DFT results

According to r²SCAN+rVV10, Cs2NiSb2 [Cmcm] has a D_calc of 5.23 g/cm³, an energy above the lowest-energy combination of other phases of 66 meV atom⁻¹, a cohesive energy (E_coh) of 2.84 eV atom⁻¹ and a DOS(EF) of 0.40 per eV per atom.

According to LDA, SrHgPb [P6_3mc] has a D_calc of 9.75 g/cm³ and a DOS(EF) of 0.14 per eV per atom.

At the r²SCAN+rVV10 level, hafnium triselenide [P2_1/m] shows a D_calc of 7.30 g/cm³, an energy above the lowest-energy combination of other phases of -14 meV atom⁻¹ and a cohesive energy (E_coh) of 4.87 eV atom⁻¹.

According to HSE06, galena (lead sulphide) [Fm-3m] has a calculated direct gap Eg^dir of 0.87 eV and a calculated energy gap including spin-orbit interaction of 0.37 eV. In experiments on PbS (Fm-3m), the smallest direct gap is 0.41 eV (rocksalt, 300 K, direct) and the band gap is 0.41 eV (cubic, 298 K).

According to r2SCAN, YAgAl2 [R-3m] has a calculated band-gap energy of 0.00 eV.

At the PBEsol level, NaMo2S4 [R-3m] shows a formation enthalpy of -0.73 eV atom⁻¹.

At the r²SCAN+rVV10 level, LiGe2P2 [R-3m] shows an average volume per atom of 18.2 A^3/atom.

At the r2SCAN level, Ac2O2Te [I4/mmm] shows an effective hole mass mh* along the direction of largest mass of 2.95 m_e, an energy separation to the next band at the valence band maximum of 0.88 eV, a closest approach in energy of the next band to the lowest conduction band in the vicinity of the CBM of 0.44 eV, a minimum energy spacing between the highest and second-highest valence bands near the band edge of 0.00 eV, an absolute CBM offset between spin channels of 0.00 eV and a depth of the highest opposite-spin valence state below the valence band maximum of 0.00 eV.

According to r2SCAN, LSAO [I4mm] (temperature: 300, grain: 20) has a max. principal κL (300 K, BTE, r2SCAN) of 9.93 W/(m K), an isotopically pure average lattice thermal conductivity at room temperature (r2SCAN, BTE) of 9.21 W/(m K), a r2SCAN BTE 4ph share of heat-carrying phonon scattering at room temperature of 6 % and a cutoff MFP giving half of the total lattice thermal conductivity at room temperature by the BTE with the r2SCAN meta-GGA of 50.7 nm.

According to r2SCAN, Ba2LaAg5S6 [C2/m] has a D_calc of 5.66 g/cm³, an energy above the lowest-energy combination of other phases of -18 meV atom⁻¹ and a cohesive energy (E_coh) of 4.13 eV atom⁻¹.

At the PBEsol level, Ca4Ga2As2S3 [R-3m] shows a formation enthalpy of -1.50 eV atom⁻¹.

According to r2SCAN, MoO2 [I4/m] has a visible light transmission (VLT) at 200 nm film thickness of 9 %.